Computed values

spin-polarised G0W0@r²SCAN (with PBE+U's spin-orbit coupling added) gives MgCoH3 (Pm-3m) (start: r²SCAN) a band gap by G0W0 from r2SCAN with spin-orbit coupling of 1.71 eV, a splitting of the conduction edge between the spins by G0W0 from r2SCAN with spin-orbit coupling of 0.00 eV and a margin from the conduction edge up to the lowest empty d level by G0W0 from r2SCAN with spin-orbit coupling of 0.00 eV.

spin-polarised G0W0@r²SCAN (with PBEsol+U's spin-orbit coupling added) gives BeFe2(SO4)F4 (Amm2) (start: r²SCAN) a band gap by G0W0 from r2SCAN with spin-orbit coupling of 4.90 eV, a splitting of the conduction edge between the spins by G0W0 from r2SCAN with spin-orbit coupling of 0.00 eV and a margin from the conduction edge up to the lowest empty d level by G0W0 from r2SCAN with spin-orbit coupling of 0.00 eV.